First-principles data

Within DFT (PBE), W3MoGe2Si6 in C2/m is found to have a lattice parameter a of 8.605 Å, a cell length b of 3.256 Å, a c lattice constant of 12.62 Å, a mass per unit volume of 9.440 g/cm^3, an average nearest-neighbor distance of 2.625 Å and a conventional unit-cell parameter β of 106.9 °. Within DFT (PBEsol), orthorhombic InGa$_{2}$Al$_{2}$Sb$_{5}$ (indium gallium aluminum antimonide) in No. 44 (at 6 GPa) is found to have a lattice parameter a of 4.259 Å, a cell length b of 4.265 Å, a c lattice constant of 30.06 Å, a mass per unit volume of 5.576 g/cm^3, an average nearest-neighbor distance of 2.593 Å and a smallest first-neighbour distance of aluminum of 2.584 Å.